DFT results

At the HSE level, In in place of Si near the interface of amorphous SiO2 atop amorphous InGaZnO4 in model 2 (5.7 Å from interface 1 in a-SiO2, coordinated by 4 O) (remark: one site in one model; shallow levels aren't counted) shows an energetically favored charge state with the Fermi level at the top of the valence band of amorphous InGaZnO4 of 1 e and an equilibrium defect charge in the n-type limit, EF = EC of amorphous InGaZnO4 of -1 e.

According to HSE, Al_Ga near the a-Al2O3/a-InGaZnO4 interface (0.3 Å from interface 2 in a-InGaZnO4, coordinated by 5 O) (remark: one site in one model; shallow levels aren't counted) has an energetically favored charge state with the Fermi level at the top of the valence band of amorphous InGaZnO4 of 2 e and an equilibrium defect charge in the n-type limit, EF = EC of amorphous InGaZnO4 of 0.00 e.